Computed values

Compound & Space group & Functional & Remark & Spin polarisation of a current along its best direction [%] & Largest altermagnetic splitting [eV] & Mean altermagnetic splitting [eV] \\
\hline
GdUSe4 & Imm2 & DFT-r2SCAN & not an altermagnet & 0.00 & 0.00 & 0.000 \\
wurtzite CoO & P6₃mc & r²SCAN+U+rVV10 & not an altermagnet & 0.00 & 0.00 & 0.000 \\